Simulation summary

[r2SCAN+rVV10] a-SiO2 slab with a trimethylsilyloxy surface density of 2.1/nm² and a surface OH density of 2.1/nm², etch step (*O)3Si(OSi(CH3)3) + H2O(g) → (*O)3Si(OH) + Si(CH3)3(OH)(g) (H2O replacing OSi(CH3)3), at the silicon atom originally bound to oxygen at 1.59, 1.61, 1.65 and 1.65 Å, with the 1.59 Å bond being cleaved, 1.45 nm² slab model (remark: one patch of a glass that a learned potential made; one site of one small amorphous model): r(Si–O) (newly formed bond, product) = 1.61 Å
[LAK on r2SCAN geometries] amorphous In-Ga-Zn-O (In:Ga:Zn = 1:3:2), O atom (bonded to 2 Ga and 1 Zn; 2.77 Å from the defect) at interstitial H (charge +1; as a hydroxyl; nearest metals Ga at 2.4 Å, In at 2.6 Å, Ga at 2.7 Å, Zn at 2.9 Å and Ga at 3.2 Å) (remark: such values missed their lab check; a learned potential made the glass; the sign means little, as η is near 1): ¹⁷O NMR quadrupolar coupling parameter C_Q = -4.32 MHz
[r2SCAN+rVV10] Zn2SiO4 in non-crystalline form, reaction Zn-O + CH3OH → Zn-OCH3 + H-O of one molecule with one Zn-O bond, one representative 2.01 Å Zn–O bond, attacked Zn bonded to 4 O, leaving O bonded to 1 Si and 3 Zn at 95°, 123° and 135° to the bond, product state (remark: a learned potential made the glass; other bonds change too): Zn–O distance (attacked atom to leaving atom) = 3.07 Å, Zn–O distance (attacked atom to the molecule's O) = 1.94 Å, separation between the incoming molecule's O and the transferred H = 2.93 Å, distance d(O–H) between the leaving and transferred atoms = 1.03 Å
[r2SCAN molecular dynamics] self-standing graphene sheet, recoil ejection of C from the surface, recoil atom: outermost C, C–C bonds to surface: 3, direction: outward normal, recoil energy: 21.82 eV, cell area: 3.91 nm², temperature: 0 K, trajectories: 1: mag. moment on the C (atomic spheres, 2.92 fs) = 0.00 Bohr magnetons, mag. moment on the C (atomic spheres, 6.14 fs) = 0.00 Bohr magnetons, mag. moment on the C (atomic spheres, 9.32 fs) = 0.00 Bohr magnetons, mag. moment on the C (atomic spheres, 14.07 fs) = 0.00 Bohr magnetons, mag. moment on the C (atomic spheres, 20.46 fs) = 0.80 Bohr magnetons, mag. moment on the C (atomic spheres, 27.24 fs) = 0.92 Bohr magnetons
[r2SCAN on r2SCAN+rVV10 geometries] unsupported (10-10) slab of corundum-type α-Ga2O3 (space group R-3c) containing 6 cation layers, pristine surface, indexed using lattice parameters 5.0, 5.0 and 13.4 Å (remark: not checked against measurements; it may have no barrier to the lower form; only metastable): surface energy (mean of both faces) = 1.74 J m⁻², relative energy vs. the bulk β-C2/m structure = 635.7 meV per cation, absolute electrostatic potential energy difference between the vacuum regions on either side of the slab = 0.00 eV
[DFT-r2SCAN] rock-salt TaC (Fm-3m), B migration by the vacancy mechanism, path: the lowest for long-range travel, on C's site, paired with a vacancy of C (remark: a rival form or path lies close; not checked against measurements): volume of migration, defined as +∂Em/∂p = 3.9 Å^3, rate of change of the diffusion barrier with equibiaxial tensile strain in the (001) plane, lowest value over orientations = -208 meV/%, rate of change of the diffusion barrier with equibiaxial tensile strain in the (001) plane, highest value over orientations = -57 meV/%, smallest signed change in migration barrier per unit tensile strain over all orientations, uniaxial stress along [100] = -124 meV/%, maximum strain derivative of the migration barrier over orientations, uniaxial stress along [100] (tensile strain positive) = 5 meV/%
[HSE06 on r2SCAN geometries] Ga-Zn-O in the amorphous phase (Ga:Zn at. ratio 2:1), O atom (bonded to 2 Ga and 1 Zn; 3.05 Å from the defect) at an O vacancy (charge 0; the missing O was bonded to 2 Ga and 1 Zn; nearest metals Ga at 1.5 Å, Ga at 1.6 Å, Zn at 1.6 Å, Zn at 3.7 Å and Ga at 3.8 Å) (remark: such values missed their lab check; a learned potential made the glass): ¹⁷O NMR quadrupolar coupling parameter C_Q = -4.48 MHz
[ωB97M-V/SMD//B3LYP-D4] aqueous cleavage of the Si-Si bond of Si(OH)F-Si on an edge of a ten-atom cage cut from silicon and capped with H, as on a (100) face (a cluster model of silicon) by acid hydrolysis with H3O⁺, microsolvated by 3 extra waters, 1 mol/L etchant, direct reaction without forming an adduct, not the most favorable path found (remark: this method missed its lab check; probably too high, as the hydronium must stay beside the bond): Δ‡G at 25 °C (greatest increase from the reactants or any preceding local minimum) = 124.9 kJ/mol
[optB88-vdW on rev-vdW-DF2 geometries] bare La2O3(0001) in its hexagonal polymorph, ordered monolayer of C6H6O (R-OH → RO* + H*, R = phenyl, H* on a surface anion), areal density 2.99 nm⁻², 2-molecule supercell (remark: not checked against measurements; includes a rearrangement of the surface): reaction energy per molecule relative to the uncoated surface and gas-phase molecules (negative = favorable) = -1.85 eV
[r2SCAN+rVV10 with HSE06 band edges] sphalerite-type CdTe, Ar_i, best-case growth conditions for incorporation, μ_Ar = 0 eV with the elemental standard state as zero (remark: a lower state may be missing; not checked against measurements): formation energy at the VBM for charge state 0 = 1.66 eV, E_form (EF at midgap) = 1.66 eV
[r2SCAN on HSE06 geometries] alpha-Al2O3 (R-3c), interstitial Ta, charge +1, spin 1, about S6 symmetry, nucleus: Al with 6 O at 1.83 to 1.98 Å, 3.69 Å from the atom with the most spin, mean of 6 alike: spin density integrated over the atom's Voronoi cell = 0.003 electrons
[optB88-vdW on rev-vdW-DF2 geometries] bare (110)-oriented tantalum surface, ordered monolayer of the thiol C11H22S (R-SH → RS* + ½ H2, R = undec-10-enyl), areal density 4.35 nm⁻², 1-molecule supercell (remark: not checked against measurements; noisy by about 0.05 eV): bare-surface work function Φ0 = 4.99 eV